Simulation summary

Crystal	Symmetry	System	Theory	Remark	Result
Mg2SeTe	R-3m	+0.5% uniaxial strain along [1-100]	LAK	-	strain energy Es 0.165 meV atom⁻¹; tension-positive uniaxial stress 0.464 GPa
Ga1 N4 P1 Zn2	I-4	-	r²SCAN+D4	-	atomic volume 10.5 Å³/atom
Au3 Cu3 Hf3 Ti2 Zr1	Cmm2	uniaxial [001] strain of -1.2%	DFT (r2SCAN)	without LO-TO splitting	highest optical phonon frequency at Γ 253 1/cm
Al1 Ca3 N1	Pm-3m	-	r²SCAN+D3(BJ)	-	density of electronic states g(E) within roughly 0.2 eV on either side of the Fermi level 0.638 states/eV per atom
Sc2IrCu	Immm	-	LDA (VWN)	-	density of electronic states g(E) within roughly 0.4 eV on either side of the Fermi level 0.622 states/eV per atom
As1 Cd1 N1 Th1	R-3m	-	revPBE0+SOC	-	lowest optical phonon frequency at Γ (imaginary shown as negative) 64.12 1/cm
Ba1 O3 Pd1	P6_3mc	-	LAK	doubtful: it includes the strain energy of another functional's geometry	E_form -1.70 eV per atom
Fe2 O5	C2/m	-	PBEsol+SOC	not the ground state	net magnetic moment μ 0.53 μB per atom
N5 Ta2 Ti3	P-6m2	-	r²SCAN+D3(BJ)-ATM	-	net magnetic moment μ 0.28 μB per atom
MgZn3Si2O8	Cm	-	DFT (r2SCAN)	-	E_form -2.23 eV per atom
ordered Ba0.5Sr0.5ZnSn	P-3m1	-	rev-vdW-DF2	-	E_form -0.58 eV per atom
NbPt4	I4/m	-	SevenNet-l3i5 (machine-learned potential)	-	lowest optical phonon frequency at Γ (imaginary shown as negative) 80.89 1/cm
Mo2 Nb5 V1	C2	-	DFT-LDA	doubtful: it includes the strain energy of another functional's geometry	mixing enthalpy with respect to Immm V3Mo and Immm Nb3Mo 26.18 meV atom⁻¹
ordered Sr0.5Ca0.5Mg2ZnSn	Amm2	-	DFT (PBEsol)	without LO-TO splitting	highest optical phonon frequency at Γ 266 1/cm
Cu1 Ga1 Hg2 S1 Te3	Cm	-	PET-OMAD-S+D3(BJ) (machine-learned potential)	-	lowest optical phonon frequency at Γ (imaginary shown as negative) 28.98 1/cm
Au2 Ba1 Ga1	R-3m	-	SevenNet-l3i5 (machine-learned potential)	-	atomic volume 26.6 Å³/atom